First-principles data

Formula & Symmetry & System & lab value & Method & Remark & Result \\
\hline
non-crystalline In–Ga–Zn oxide with [In]:[Ga]:[Zn] = 2:1:3 & - & O atom (bonded to 1 In, 1 Ga and 2 Zn; 3.01 Å from the defect) at an O vacancy (charge +2; the missing O was bonded to 2 In, 1 Ga and 1 Zn; nearest metals In at 2.4 Å, In at 2.5 Å, Zn at 2.6 Å, Ga at 2.8 Å and Zn at 2.9 Å) & - & r²SCAN & not checked against measurements; a learned potential made the glass; without the cell's charged background, about 0.2 eV higher per unit of positive charge; with the core hole its sign may differ & initial-state O 1s binding-energy shift (relative to its element's mean in the defect-free film) 0.30 eV; initial-state O 1s binding-energy shift (relative to the same atom without the defect) 0.01 eV \\
pristine Mo(110) surface & - & etch step XeF2(g) → F (on 2 Mo) + XeF (on 2 Mo) (XeF2 breaking its Xe-F bond), 1.12 nm² cell & - & r2SCAN+rVV10 & not checked against measurements; no saddle was found & activation barrier (from the start of the path) 0.00 eV \\
the coincidence interface of Si-terminated NiSi2(111) with Si-terminated 3C-SiC(111) & - & matched at 9:13 surface cells, rotated by 13.9°, SiC strained by 2.9% and 2.9% & - & r²SCAN & not checked against measurements; an idealized interface & work of cleaving inside the NiSi2, leaving its interfacial layer attached 2.30 J/m² \\
polar o-Hf$_{0.5}$Zr$_{0.5}$O$_2$ with 9.38% of the cations replaced by Cd and 4.69% of the O sites left vacant as compensation & - & stress-free, one quasi-random Zr15Hf14Cd3O61 cell, single domain, axis 1 the long one and 3 along the polarization as counted from fluorite & - & HSE & not checked against measurements; the polar phase is strongly distorted; a more distorted form of the stress-free polar phase is lower & elastic constant C44 61 GPa; elastic constant C55 39 GPa; elastic constant C66 68 GPa \\
gaseous SFBr & - & name: bromofluorosulfur & - & ωB97M-V//ωB97X-D3(BJ) & not checked against measurements & vertical ionization energy 9.64 eV; vertical electron affinity 0.20 eV; adiabatic electron affinity 1.86 eV; anion vertical detachment energy 3.67 eV \\
amorphous In-Ga-Zn oxide (In:Ga:Zn = 2:1:2) & - & O atom (neighbours Zn at 1.96 Å (which has 4 O), In at 2.08 Å (5 O), In at 2.09 Å (6 O); 3.01 Å from the defect) at an O vacancy (charge 0; the missing O was bonded to 1 In and 2 Ga; nearest metals Ga at 1.6 Å, Ga at 1.6 Å, In at 2.7 Å, Ga at 3.2 Å and Zn at 3.3 Å) & - & HSE06 on r2SCAN geometries & such values missed their lab check; a learned potential made the glass & quadrupole coupling C_Q of ¹⁷O 5.23 MHz; field-gradient asymmetry η 0.38 \\
Li2PtH2 & Immm & r2SCAN structure, axes a < b < c & - & HSE & - & ballistic conductance per area (across the (111) plane) 0.352 ×10¹⁵ S/m² \\
single fluorine atom substituted into the rhodium lattice 5.2 Å beneath the (110) face & - & - & - & rev-vdW-DF2 & - & height of F above the clean surface's top atoms -4.77 Å; displacement of F from the lattice site 0.46 Å; distance from F to the nearest Rh 2.19 Å; Bader charge of F -0.66 e; largest displacement of a host atom 0.06 Å \\
otherwise bare amorphous Al$_2$O$_3$ slab carrying 14.4 adsorbed HF per nm² & - & 1.11 nm² cell & - & r2SCAN+rVV10 & a rebuilt layer, which a real surface needn't reach; one patch of a glass that a learned potential made; the slab may be too thin & number of broken back bonds in the cell 18 \\
gas-phase dissociation SiF(NMe2)⁺ → Si(NMe2)⁺ + F & - & - & - & ωB97M-V//ωB97X-D3(BJ) & not checked against measurements & dissociation energy at 0 K 3.68 eV \\
intermediate of the gas-phase ligand exchange Ir(MeCp)(chd) + AlCl3 → Ir(chd)Cl + Al(MeCp)Cl2 & - & singlet, with both the old and the new bonds; chd: 1,3-cyclohexadiene & - & ωB97X-D3(BJ) & - & entropy at 298 K and 1 bar relative to the separated reactants -190.0 J/(mol K); Ir-Cl distance (additional bond between the two reactants) 2.56 Å; Ir-Cl Mayer bond order (additional bond between the two reactants) 0.30; total Hirshfeld charge on the first reactant's atoms 0.14 e \\
substitutional defect Ta_Hf in an unsupported 1T-HfSe$_2$ sheet one monolayer thick & - & - & - & HSE & depends on the cell's size; such values missed their lab check & transition level above valence band (-1/-2) 1.65 eV; transition level below conduction band (-1/-2) -0.29 eV; transition level relative to the vacuum level (-1/-2) -4.49 eV \\
atomic O adsorbed on hydroxylated anatase TiO2(001), with 4.7 terminal OH per nm² & - & coverage 0.78 per nm² & - & RPA+rSE@PBEsol//r2SCAN+rVV10 & not checked against measurements; the real surface's reconstruction is left out; a bond of the surface opens & adsorption energy (negative if bound) -2.21 eV \\
Pd$_2$Si & P$\bar{6}$2m, no. 189 & (20$\bar{2}$1)-oriented surface, outer planes as cut: Pd/Pd2Si/Si/Pd at depths of 0.0/0.1/0.4/0.5 Å & Pd2Si (P-62m): work function = 5.1 eV (approximate mid-value of reported values) & r2SCAN+rVV10//rev-vdW-DF2 & not checked against measurements & work function 4.77 eV \\
dipolar dissociation (DD) channel e⁻ + CH$_2$ClCH$_2$Cl → H⁻ + [CH$_2$ClCHCl]⁺ + e⁻ (gas phase) & - & parent molecule: 1,2-dichloroethane & - & CCSD(T)//ωB97X-D3(BJ) & not checked against measurements & thermochemical threshold energy at 0 K 11.60 eV \\
non-crystalline In–Ga–Zn oxide with [In]:[Ga]:[Zn] = 10:1:1 & - & O atom (neighbours In at 2.13 Å (which has 5 O), In at 2.15 Å (6 O), In at 2.19 Å (5 O), Zn at 2.24 Å (4 O)), defect-free, quenched sample 2 & - & LAK ΔSCF on r2SCAN geometries & not checked against measurements; a learned potential made the glass & core-level O 1s binding-energy shift (relative to its element's mean in the defect-free film) 0.19 eV \\
Si(100)-(2×1), with one H on each dimer atom & - & reaction Si-H* + RuCpEt(CO)2 → Si-RuEt(CO)2* + CpH (RuCpEt(CO)2 = dicarbonyl(cyclopentadienyl)(ethyl)ruthenium), 1.18 nm² cell & - & ωB97M-V//r2SCAN+rVV10 & r2SCAN+rVV10 missed its lab check on barriers & activation barrier (from the adsorbed state) 2.19 eV; transition-state energy (relative to the separated reactants) 1.57 eV \\
zinc-blende GeSi & - & point defect $\mathrm{Al_{Ge}}$, ordered model, charge -1, no free-carrier scattering, 1e20 defects/cm³ & - & HSE06 (partly with r2SCAN force constants) + T-matrix and Boltzmann transport & the same calculation in r2SCAN missed its lab check on dopants that give free carriers; the real, disordered material conducts heat much less well & lattice thermal conductivity at 300 K (with only the defect's mass change) 96.0 W/(m K); lattice thermal conductivity at 300 K (with only the defect's force-constant change) 103 W/(m K) \\
the gas-phase dissociation SnCl3(OCH2CF3) → SnCl3 + OCH2CF3 & - & - & - & r2SCAN-D4//ωB97X-D3(BJ) & not checked against measurements & bond dissociation energy at 0 K 2.90 eV \\
(0001) face of graphite & - & one impact of a neutral 48 eV Ar atom, incident along the normal, on a line that passes 0.08 Å from C at the top and 1.36 Å from C at the top, slab at 0 K, depths below the host's highest atom, negative above it & - & r2SCAN molecular dynamics & one trajectory, not a mean & kinetic energy of the slab (at 177.6 fs) 17.74 eV; kinetic energy of the slab (at 259.8 fs) 12.71 eV \\
β-Si$_3$N$_4$ & - & point defect $\mathrm{Bi_{Si}}$, charge +1 & - & r²SCAN & - & Bader charge of N (one atom 2.0 Å from the defect's centre, the lower in value of 2 sorts there) -1.98 e; Bader charge of N (mean over 3 atoms 2.0 Å from the defect's centre, the higher in value of 2 sorts there) -1.90 e; Bader charge of N (one atom 2.9 Å from the defect's centre) -2.30 e; Bader charge of Si (mean over 2 atoms 3.0 Å from the defect's centre) 3.09 e; Bader charge of Si (one atom 3.1 Å from the defect's centre) 3.09 e; Bader charge of Si (mean over 5 atoms 3.2 Å from the defect's centre) 3.09 e \\
TaSi2 & P6222 & interstitial Au & - & optB86b-vdW on r2SCAN geometries & not checked against measurements & solution energy (against bulk Au) 4.52 eV \\
Pd_5 adsorbed on pristine β-Mo$_2$N(001) & - & lowest form found, unreacted with the surface & - & GGA-PBEsol & the same calculation in r2SCAN+rVV10 missed its lab check; rests on an intact structure that is metastable against reacting with the surface & energy to split into adsorbed clusters of 3 and 2 atoms 1.68 eV \\
Pd$_3$S & Cmcm, no. 63 & r2SCAN structure, axes b < c < a & - & PBEsol + Boltzmann transport with a constant mean free path & the same calculation in r2SCAN missed its lab check; the mean Hall coefficient's sign depends on the scattering that is assumed; so anisotropic that a polycrystal's value can lie far from the mean & ordinary weak-field Hall coefficient at 295 K (negative if electron-like) (field along a) -2.48 ×10⁻¹⁰ m³/C; ordinary weak-field Hall coefficient at 295 K (negative if electron-like) (field along b) 7.87 ×10⁻¹⁰ m³/C; ordinary weak-field Hall coefficient at 295 K (negative if electron-like) (field along c) 4.02 ×10⁻¹⁰ m³/C; ordinary weak-field Hall coefficient at 295 K (negative if electron-like) (averaged over directions) 3.14 ×10⁻¹⁰ m³/C \\
interstitial O$_2$ molecule in amorphous In-Ga-Zn oxide (In:Ga:Zn = 1:3:6) & - & at a site beside a void where it rests at charge 0 as a triplet O2 molecule, with O bonded to no metal, and O bonded to no metal & - & HSE & a learned potential made the glass; not checked against measurements, and a related check on crystals missed; one site in one model & transition level below conduction band (0/-2) 0.49 eV; transition level below conduction band (0/-1) 0.42 eV; transition level below conduction band (-1/-2) 0.57 eV \\
wurtzite AlN & P6$_3$mc, no. 186 & point defect $\mathrm{Ge_{Al}}$, in its lowest form at each charge & - & DD-r2SCAN & not checked against measurements & transition level above valence band (+1/-1) 5.40 eV; pressure coefficient of the transition level's height above the valence band (+1/-1) 27 meV/GPa; pressure coefficient of the transition level's depth below the conduction band (+1/-1) 17 meV/GPa \\
the gas-phase ion-pair formation e⁻ + AsH2(NHMe) → AsH(NHMe)⁺ + H⁻ + e⁻ & - & - & - & B2GP-PLYP-D3(BJ)//ωB97X-D3(BJ) & not checked against measurements & thermochemical threshold energy at 0 K 9.24 eV \\
surface step AlCl* + H* → Al* + HCl* on the Al/Rh-terminated RhAl(110) surface & - & - & - & RPBE//rev-vdW-DF2 & this method puts whole depositions too far uphill & reaction energy (each species adsorbed separately) 2.34 eV \\
the reaction NH2* → NH* + H* on Ru/Si-terminated CsCl-type RuSi(110) & - & - & - & harmonic transition-state theory on r2SCAN+rVV10//rev-vdW-DF2 & the same calculation in rev-vdW-DF2 missed its lab check on barriers & log10 of the forward rate constant in s⁻¹ (200 °C) 4.2; log10 of the forward rate constant in s⁻¹ (300 °C) 5.8; log10 of the forward rate constant in s⁻¹ (400 °C) 6.9; log10 of the backward rate constant in s⁻¹ (300 °C, per site at unit coverages) 3.8 \\
an N vacancy near the interface of Si3N4 on the polar faces of Al0.25Ga0.75N & - & 1.2 Å into the amorphous Si3N4 from interface 1, the metal face, (0001), of Al0.25Ga0.75N against Si3N4, total charge +2, reaction: H in the N vacancy → the vacancy + H on a nearby anion & - & r²SCAN & one path at one site in one model; a higher saddle may be missing; more than one step, with one saddle converged; the products have a lower arrangement; not checked against measurements & reverse barrier 2.40 eV \\
Mn impurity in a Σ7 [$\bar{1}$11](321) symmetric tilt boundary of FCC Ir & - & substituting for Ir, 1.21 solute atoms per nm² & - & r2SCAN + Landauer transport & this method missed its lab check on pure metals' clean boundaries; what a magnetic solute adds depends strongly on the functional; may not be converged & specific resistance added to the clean boundary's 0.048 fΩ m²; specific resistance 0.803 fΩ m²; mean electron reflection probability 61.7 %; Landauer conductance per area 0.7677 ×10¹⁵ S/m² \\
h-BN-like ZnO with 50% Mg substitution on the cation sublattice, layers constrained to be planar & - & clamped to the wurtzite phase's (0001) plane at +1% biaxial strain, one quasi-random Zn24Mg24O48 cell & - & HSE06 on r2SCAN+rVV10 geometries & not checked against measurements & energy relative to the wurtzite film 151.6 meV per formula unit \\